Simulation summary

| Crystal | Space group | Case | Theory | Remark | Result |
|---|---|---|---|---|---|
| wurtzite GaN | P6<sub>3</sub>mc | silicon-for-nitrogen substitution (Si<sub>N</sub>) | r²SCAN | - | minimum Si–Ga interatomic distance in charge state 0 2.20 Å; silicon displacement from the lattice site in the 0 charge state 0.07 Å; minimum Si–Ga interatomic distance in charge state -1 2.16 Å; silicon displacement from the lattice site in the -1 charge state 0.04 Å |
| GaAl7N8 | Cm | Si on N's site, an ordered alloy, on the 2a site with 3 Al + 1 Ga neighbours at a mean 1.91 Å | HSE06 | this charge state isn't settled | minimum Si–Ga interatomic distance in charge state 0 2.21 Å; silicon displacement from the lattice site in the 0 charge state 0.09 Å; minimum Si–Ga interatomic distance in charge state -1 2.19 Å; silicon displacement from the lattice site in the -1 charge state 0.03 Å |
| 3C-GaP | - | silicon-for-phosphorus substitution (Si<sub>P</sub>) | DD-RSH-CAM | this charge state isn't settled | minimum Si–Ga interatomic distance in charge state +1 2.35 Å; silicon displacement from the lattice site in the +1 charge state 0.05 Å |